First-principles data

CeFe2P2 (100) (I4/mmm), 5.7 Å thin film by PBEsol -> density of states within about 0.2 eV of the Fermi level 1.565 states/eV per atom
K2NaP (Cmcm) by r2SCAN -> volume 30 Å³ per atom
TiAl2 (I41/amd), Mg substituting for Ti, 12.5% Mg by HISS -> density of states within about 0.4 eV of the Fermi level 0.298 states/eV per atom
Ba3Hf3As2P4 (P-1) by LDA -> density of states within about 0.4 eV of the Fermi level 0.224 states/eV per atom
ScAsTe (100) (P4/nmm), 9.7 Å thin film by HSE06 -> density of states within about 0.2 eV of the Fermi level 0.405 states/eV per atom
marcasite-type nickel diselenide (100), 12.1 Å thin film by LDA -> density of states within about 0.2 eV of the Fermi level 0.718 states/eV per atom
SbAs2Se6 (C2/c) by optB86b-vdW (remark: doubtful: it includes the strain energy of another functional's geometry) -> formation energy -0.1 eV per atom
InGaAlTe4 (I-4) by HSE06 -> computed band gap 0.0 eV
SbAlTe3 (100) (P-1), 8.1 Å thin film by LDA (remark: doubtful: it includes the strain energy of another functional's geometry) -> surface energy 0.2 J/m²
ordered Ta0.8Nb0.2 (I4/m), neutral tantalum on the niobium site (TaNb), periodic cell with 25 atoms by r2SCAN -> density of states within about 0.4 eV of the Fermi level 1.282 states/eV per atom
Ag3Al (100) (C2/m), 6.0 Å thin film by LDA -> work function 4.7 eV
Cu2CrS4 (P-42m) by rVV10 -> bulk modulus 32 GPa
ScMoO4F (001) (C2/m), 14.8 Å thin film by LDA -> ionization potential 9.2 eV
Ba2AuAg3Sn4 (C222), K substituting for Ba, 1 in 6 by MACE-MPA-0 (machine-learned potential) -> substitution energy 1.5 eV
La5Cu4Zn (P4/mmm), (101) surface, 3.5 Å film by PBEsol -> density of states within about 0.2 eV of the Fermi level 1.363 states/eV per atom
Ca2CuGa3Al4 (C222), mercury atom occupying a gallium lattice site (HgGa) (5-fold site), 1-in-9 replacement by GAM -> density of states within about 0.4 eV of the Fermi level 0.304 states/eV per atom
WCoNi2Si5 (11-20) (P3m1), 5.6 Å thin film by PBEsol -> surface energy 1.9 J/m²
CeSnBi2 (C2/m) by rMS-RPBEl -> computed band gap 0.0 eV
CoCu3In6 (P3m1) by r2SCAN+rVV10 (remark: doubtful: it includes the strain energy of another functional's geometry) -> formation energy 0.0 eV per atom
IrCo9 (P-6m2), palladium atom occupying a cobalt lattice site (PdCo) (site 1 of 5), doped with 3.7% palladium by PBEsol -> lattice constant a 2.528 Å, lattice constant c 20.05 Å, mean distance from the doped site to its 12 nearest neighbours 2.562 Å, change in volume per atom 1.492 %
wurtzite cadmium sulfide, germanium atom occupying a sulfur lattice site (GeS), 1-in-24 replacement by r2SCAN -> net spin moment of the cell 2 μB, largest spin moment on one atom 0.565 μB
Au3GeSb (P-1), (010) surface, 6.2 Å film by PBEsol -> mean distance to the nearest neighbour 2.571 Å, distance between the film's outermost nuclei 4.275 Å, shortest distance between two atoms 2.484 Å
Ni11AsSi4 (P4/mmm), dopant pair: middle by r2SCAN -> density of states within about 0.4 eV of the Fermi level 0.652 states/eV per atom, interaction energy of the pair (negative for attraction) 0.315 eV
MnNi4Si6 (I-42m) by WC -> net magnetic moment 0.3 μB per atom
Ti2Ru (100) (I4/mmm), 6.1 Å thin film by r2SCAN+rVV10 -> surface energy 2.9 J/m²
Ca2Mn2O2SSe (P1), copper atom occupying a manganese lattice site (CuMn) (9-fold site), 1-in-8 replacement by HSE06 -> lattice constant a 5.879 Å, lattice constant b 7.001 Å, lattice constant c 7.674 Å, mean distance from the doped site to its 2 nearest neighbours 1.878 Å, change in volume per atom -0.720 %
D88 Zr5Si3, bismuth atom occupying a zirconium lattice site (BiZr) (8-fold site), doped with 3.33% bismuth by HISS -> density of states within about 0.4 eV of the Fermi level 0.399 states/eV per atom
Al2AsSb (R-3m), neutral H interstitial, 28-atom cell by PBEsol -> density of states within about 0.4 eV of the Fermi level 0.331 states/eV per atom
La2Pt3AgGe4 (P-4m2), neutral Pt vacancy (4-fold site), 30-atom cell, from the pure elements by r2SCAN+SOC (remark: doubtful: it includes the strain energy of another functional's geometry) -> formation energy 1.7 eV
Sr7In3O2 (P2/m), neutral strontium vacancy defect (VSr) (site 4 of 4), 24-atom cell, μ_i = μ_i(pure element) by LDA -> formation energy 1.8 eV
IrNi5Zn6 (010) (Cmmm), 18.3 Å thin film by LDA -> work function 4.5 eV
manganese aluminum (Pm-3m) by r2SCAN-L -> density of states within about 0.4 eV of the Fermi level 0.939 states/eV per atom, spin polarisation near the Fermi level -72.09 %, largest spin moment on one atom 1.962 μB [observed: MnAl (τ, P4/mmm): ordered moment = 1.94 μB (for Mn)]